Simulation summary

At the GGA-PBE level, Cd5SSe2Te2 in R3m (-0.5% uniaxial deformation along [0001]) shows a mean transverse normal strain of 0.148 %.
According to GGA-PBE, NiAs-type SnCu (+0.75% uniaxial deformation along [0001]) has a mean transverse normal strain of -0.171 %.
At the GGA-PBEsol level, Mg2Zn3O5 in I-4m2 (-0.75% uniaxial strain along [001]) shows a mean transverse normal strain of 0.318 %.
At the GGA-PBE level, Ba3TaTi2O9 in P4/mmm (+3% uniaxial strain along [110]) shows a mean transverse normal strain of -0.739 %.
According to GGA-PBE, ordered Sn0.5Ge2.5N4 in R-3m (+2% uniaxial deformation along [1-100]) has a mean transverse normal strain of -0.390 %.
According to GGA-PBEsol, CdHgSSe in R3m (+0.8% uniaxial deformation along [0001]) has a mean transverse normal strain of -0.248 %.
According to r²SCAN, TaNbCN in P4/mmm (+3% uniaxial deformation along [001]) has a mean transverse normal strain of -0.501 %.
According to PBE+D3(BJ), SbTaS2Se2 in P-6m2 (-1% uniaxial deformation along [11-20]) has a mean transverse normal strain of 0.245 %.
According to GGA-PBEsol, InScGaAlO6 in R3 (+0.75% uniaxial strain along [0001]) has a mean transverse normal strain of -0.178 %.
According to GGA-PBEsol, Ba2ZrTiO6 (barium zirconium titanium oxide) in P4/mmm (-2% uniaxial deformation along [110]) has a mean transverse normal strain of 0.488 %.
According to GGA-PBE, LaCrGe3 (lanthanum chromium germanide) in P63/mmc (+1.5% uniaxial deformation along [11-20]) has a mean transverse normal strain of -0.320 %.
At the PBE+D3(BJ) level, TiSn2S2Se4 in P3m1 (+1% uniaxial deformation along [11-20]) shows a mean transverse normal strain of -0.272 %.
At the rev-vdW-DF2 level, h-boron nitride in P63/mmc (+2.4% uniaxial deformation along [11-20]) shows a mean transverse normal strain of -0.174 %.
According to GGA-PBEsol, Y2InGaO6 in P-6m2 (-2% uniaxial strain along [1-100]) has a mean transverse normal strain of 0.716 %.
According to GGA-PBEsol, TiSn3S8 in R-3m (+3% uniaxial strain along [11-20]) has a mean transverse normal strain of -0.728 %.
According to GGA-PBE, CdHgSe2 in P3m1 (+0.75% uniaxial strain along [1-100]) has a mean transverse normal strain of -0.268 %.
According to GGA-PBE, ordered Zr0.5Ti0.5N in R-3m (-3.6% uniaxial deformation along [11-20]) has a mean transverse normal strain of 0.938 %.
According to GGA-PBEsol, In5Sb4Bi in R3m (+2.25% uniaxial deformation along [0001]) has a mean transverse normal strain of -0.514 %.
According to GGA-PBEsol, Zr3Al3C5 in P63/mmc (+3% uniaxial strain along [0001]) has a mean transverse normal strain of -0.494 %.
According to GGA-PBE, GeSi7C8 in R3m (-3% uniaxial strain along [0001]) has a mean transverse normal strain of 0.311 %.
At the LDA level, NbW2CN2 in P-6m2 (-2.4% uniaxial deformation along [0001]) shows a mean transverse normal strain of 0.581 %.
According to PBE+D3(BJ), VAsBr in P3m1 (+2% uniaxial strain along [1-100]) has a mean transverse normal strain of -0.364 %.
At the GGA-PBEsol level, ordered GeSe0.5Te0.5 in P3m1 (+0.75% uniaxial deformation along [11-20]) shows a mean transverse normal strain of -0.239 %.
According to rev-vdW-DF2, WMoTe4 in P-3m1 (-1% uniaxial strain along [0001]) has a mean transverse normal strain of 0.082 %.
At the GGA-PBEsol level, C11b Hf2Cu (+2.4% uniaxial deformation along [001]) shows a mean transverse normal strain of -0.816 %.
According to GGA-PBEsol, BaMnSb2 (barium manganese antimonide) in I4/mmm (+1.5% uniaxial deformation along [110]) has a mean transverse normal strain of -0.404 %.
At the GGA-PBEsol level, CrTi4NbN6 in P-3m1 (-1% uniaxial strain along [0001]) shows a mean transverse normal strain of 0.286 %.
According to GGA-PBEsol, LiIO3 in P63 (+3% uniaxial strain along [0001]) has a mean transverse normal strain of -0.252 %.
At the GGA-PBE level, ScNi5 in P6/mmm (-2.4% uniaxial strain along [0001]) shows a mean transverse normal strain of 0.644 %.
According to GGA-PBEsol, Mg2TiSiO6 in R3 (-1.2% uniaxial deformation along [0001]) has a mean transverse normal strain of 0.210 %.
At the GGA-PBE level, the Sn-Al compound Sn2Al in I4/mmm (-3% uniaxial deformation along [110]) shows a mean transverse normal strain of 1.814 %.
According to GGA-PBEsol, Mn2NiO3 (manganese nickel oxide) in P-3m1 (-1.6% uniaxial deformation along [0001]) has a mean transverse normal strain of 0.227 %.